formula  space group  case  functional  result
quartz-type BAsO₄(101̄1) surface  -  outermost layer a half-occupied layer of B, subsurface BO, from the bulk band edges  r2SCAN  electron affinity 4.05 eV
Ag3BiCd2O6  C2/m  -  r2SCAN  DOS at the Fermi level (SOC included) 0.05 per eV per atom
K₄GeSe₄  P4̄3n, #218  Se self-interstitial (Seᵢ), in the growth limit that most favours this defect  r²SCAN+rVV10 with HSE06 band edges  defect formation energy of the +2 charge state for EF at the valence band edge -0.05 eV; defect formation energy of the +1 charge state for EF at the valence band edge 0.39 eV; defect formation energy of the 0 charge state for EF at the valence band edge 1.09 eV; defect formation energy of the -1 charge state for EF at the valence band edge 4.16 eV; defect formation energy of the -2 charge state for EF at the valence band edge 7.00 eV
Mg₃Mn₂Al₁₈(110) surface  Fd3̄m, #227  outermost layer 5 Al, subsurface 2 Al  r2SCAN  work function φ 4.26 eV